Computed values

- reaction Ni(CH2CHCH2)(Cp)* → Ni(CH2CHCH2)* + (Cp)* on Si-terminated NiSi2(111) precovered with 5.2 CH3 per nm², periodic surface cell of 1.15 square nanometres: rev-vdW-DF2 (remark: DFT didn't follow the whole path) d(Ni–C) at the transition state for the bond being cleaved 2.08 Å, ν‡ (magnitude of the imaginary frequency, fixed slab) 65 cm^-1, q_Bader(ads) at the TS -0.75 e, zero-point energy correction to the forward activation energy -0.07 eV